Simulation summary

With HSE06, we obtain for SFMO (Sr2FeMoO6) (space group No. 123) (remark: doubtful) a calculated energy gap of 0.0 eV. Measurements on Sr2FeMoO6 (double perovskite, P4/mmm) find a band gap of 0 eV (metallic, no gap).